First-principles data

TeO2 (space group C2/c), H interstitial defect; r2SCAN+rVV10 with HSE06 band edges; unpaired electron count at charge +1: 0.00; unpaired electron count at charge 0: 1; unpaired electron count at charge -1: 0.00
geikielite (MgTiO3) (space group R-3), N on O's site; r2SCAN with HSE06 band edges; unpaired electron count at charge +3: 0.00; unpaired electron count at charge +1: 0.00; unpaired electron count at charge 0: 1; unpaired electron count at charge -1: 0.00
Si2(CN2)N2 (space group Aea2), substitutional B on the Si site; r2SCAN with HSE06 band edges (remark: further charges may be stable); unpaired electron count at charge 0: 1; unpaired electron count at charge -1: 0.00
InGeS3 (space group P-31m), substitutional F on the S site; r2SCAN+rVV10 with HSE06 band edges; unpaired electron count at charge +1: 0.00; unpaired electron count at charge 0: 1; unpaired electron count at charge -1: 0.00
chalcopyrite AgAlS2 (space group I-42d), Al on S's site; r2SCAN with HSE06 band edges (remark: further charges may be stable); unpaired electron count at charge +3: 0.00; unpaired electron count at charge +2: 1; unpaired electron count at charge +1: 0.00; unpaired electron count at charge 0: 1; unpaired electron count at charge -1: 0.00
Cu2ZnGeSe2S2 (space group Pmn21), substitutional Sb on the Ge site; r2SCAN with HSE06 band edges; unpaired electron count at charge +1: 0.00; unpaired electron count at charge 0: 1; unpaired electron count at charge -1: 0.00
M-type LuTaO4 (space group C2/c), O self-interstitial; r2SCAN with HSE06 band edges (remark: further charges may be stable); unpaired electron count at charge +2: 0.00; unpaired electron count at charge +1: 1; unpaired electron count at charge 0: 0.00; unpaired electron count at charge -2: 0.00
ZnZrNb2O8 (zinc zirconium niobium oxide) (space group P2), substitutional F on the O site, Wyckoff 2e, x = 0.28, y = 0.8, z = 0.81; r2SCAN with HSE06 band edges; unpaired electron count at charge +1: 0.00; unpaired electron count at charge 0: 1; unpaired electron count at charge -1: 0.00
ZnBe2S3 (zinc beryllium sulfide) (space group Fdd2), S-on-Zn antisite defect; r2SCAN with HSE06 band edges; unpaired electron count at charge +2: 0.00; unpaired electron count at charge +1: 1; unpaired electron count at charge 0: 0.00; unpaired electron count at charge -1: 1; unpaired electron count at charge -2: 0.00
K4GeSe4 (space group P-43n), As on Se's site, site 24i at 0.1 0.35 0.61; r2SCAN+rVV10 with HSE06 band edges; unpaired electron count at charge +2: 1; unpaired electron count at charge +1: 0.00; unpaired electron count at charge 0: 1; unpaired electron count at charge -1: 0.00
AlN (aluminum nitride), substitutional Ge on the Al site; r2SCAN with HSE06 band edges; unpaired electron count at charge +1: 0.00; unpaired electron count at charge 0: 1; unpaired electron count at charge -1: 0.00
chalcopyrite CuAlSe2, vacant Al site; r2SCAN with HSE06 band edges (remark: further charges may be stable); unpaired electron count at charge -1: 2; unpaired electron count at charge -2: 1; unpaired electron count at charge -3: 0.00
Y4Si2O7S3 (space group I41/amd), vacant S site, at (0, 0.75, 0.12), Wyckoff 4a; r2SCAN with HSE06 band edges (remark: further charges may be stable); unpaired electron count at charge +2: 0.00; unpaired electron count at charge +1: 1; unpaired electron count at charge 0: 0.00
NaLaGa4S8 (sodium lanthanum gallium sulfide) (space group Fddd), Ga-on-La antisite defect, Wyckoff position 8b at (0.12, 0.12, 0.62); r2SCAN with HSE06 band edges (remark: further charges may be stable); unpaired electron count at charge +4: 0.00; unpaired electron count at charge +2: 0.00; unpaired electron count at charge 0: 0.00; unpaired electron count at charge -1: 1; unpaired electron count at charge -2: 0.00
CaCuSb (space group P63/mmc), Sb vacancy; r2SCAN with HSE06 band edges (remark: further charges may be stable); unpaired electron count at charge -1: 0.00; unpaired electron count at charge -2: 1
wurtzite GaN (space group P63mc), interstitial Ar; r2SCAN with HSE06 band edges; unpaired electron count at charge +2: 0.00; unpaired electron count at charge +1: 1; unpaired electron count at charge 0: 0.00